Simulation summary

Within B3LYP-D4/C-PCM, the transition state in the aqueous oxidation of the Ge-Si bond of GeH2(SiH3)-SiH3 (a cluster model of SiGe) by peracetic acid with HF (3 further explicit waters, etchant at 1 mol/L, its parts already together, one-step oxidation; at this point: Ge-O forms, Si-O forms, Ge-Si breaks, O-O breaks and 2 H transfers) is found to have a length of the Ge–Si bond to the leaving group of 2.492 Å, a modulus of the imaginary frequency ω_i of 528 cm-1, a bond-forming Ge–O distance of 2.698 Å and an entering group–reaction centre–leaving group angle of 42 deg.
Within B3LYP-D4/C-PCM, the transition state in the aqueous oxidation of the Ge-Si bond of GeH2(SiH3)-SiH3 (a cluster model of SiGe) by H2O2 with HF (3 further explicit waters, etchant at 1 mol/L, its parts already together, one-step oxidation; at this point: Ge-O forms, Si-O forms, Ge-Si breaks, O-O breaks and 4 H transfers) is found to have a length of the Ge–Si bond to the leaving group of 2.483 Å, a modulus of the imaginary frequency ω_i of 394 cm-1, a bond-forming Ge–O distance of 2.676 Å and an entering group–reaction centre–leaving group angle of 43 deg.